compound & space group & system & method & remark & result \\
\hline
wurtzite AlN & P63mc & Ge on Al's site next to S on N's site, in its lowest form at each charge & DD-r2SCAN & not checked against measurements & transition level above valence band (0/-1) 5.82 eV; pressure coefficient of the transition level's height above the valence band (0/-1) 29 meV/GPa; pressure coefficient of the transition level's depth below the conduction band (0/-1) 15 meV/GPa \\
Al(C2H5)2(EtCp) adsorbed on Al-terminated Ni2Al3(10-11) & - & - & r2SCAN+rVV10//rev-vdW-DF2 & the same calculation in rev-vdW-DF2 missed its lab check; an adsorbate's ring lies on the surface, and has nearly left its metal & adsorption energy (negative if bound) -2.23 eV; formation energy (against Al(s), CH4(g) and H2(g)) 8.71 eV \\
hydroxylated m-HfO$_{2}$(001) slab with 7.6 bridge-bonded OH per nm² of surface & - & surface Hf atom (bonded to 6 O, and to Cl of the adsorbate; 1.1 Å below the adsorbate-free surface's top heavy atom) beside intact adsorbed AlCl3, coverage 0.95 per nm² & r2SCAN on r2SCAN+rVV10 geometries & at best metastable, as a reacted form is lower & Bader charge of Hf (ground state) 2.64 e; Bader charge of Hf (with the core hole, counting its charge) 2.78 e \\
Si & - & Se$_\text{Si}$-Sb$_\text{Si}$ complex, charge 0, spin 1/2, about C3v symmetry, nucleus: Si with 4 Si at 2.36 Å, 3.67 Å from the atom with the most spin, mean of 6 alike & DD-PBE0 on HSE06 geometries & probably depends on the cell's size & net spin on the atom (in its Voronoi cell) 0.012 electrons \\
rutile TiO2 & P42/mnm & Mo on Ti's site, charge 0, spin 1, about C2h symmetry, nucleus: Mo with 6 O at 1.97 to 2.05 Å, part of the defect and with the most spin & PBEsol on HSE06 geometries & transition-metal guests' couplings missed their lab check; the orbital term is left out, and may be large & isotropic ⁹⁵Mo hyperfine coupling a 41.5 MHz; axial ⁹⁵Mo hyperfine coupling b (A∥ = a + 2b) -12.9 MHz \\
surface reaction CH$_{3}$NCH* → CH$_{3}$N* + CH* over Al-terminated D0_23-ZrAl$_{3}$(110) & - & - & optB88-vdW//rev-vdW-DF2 & the same calculation in rev-vdW-DF2 missed its lab check & activation barrier from the adsorbed reactant 0.87 eV \\
the gas-phase protolysis WH2Cp2 + CH3SH → WH(CH3S)Cp2 + H2 & - & - & transition-state theory with Eckart tunneling on ωB97M-V//ωB97X-D3(BJ) & this method missed its lab check on rates & log10 of the rate constant in cm³ molecule⁻¹ s⁻¹ (100 °C, high-pressure limit) -43.3; log10 of the rate constant in cm³ molecule⁻¹ s⁻¹ (200 °C, high-pressure limit) -37.1; log10 of the rate constant in cm³ molecule⁻¹ s⁻¹ (300 °C, high-pressure limit) -33.0; log10 of the rate constant in cm³ molecule⁻¹ s⁻¹ (400 °C, high-pressure limit) -30.1 \\
amorphous multicomponent oxide with In, Ga and Zn cations in a mole ratio of 2:3:1 & - & In atom (bonded to 6 O at 2.07 to 2.36 Å) (the lower in coupling of 2 such), defect-free, quenched sample 6 & HSE06 on r2SCAN geometries & such values missed their lab check, which had only other elements; a learned potential made the glass & quadrupole coupling C_Q of ¹¹⁵In -245 MHz \\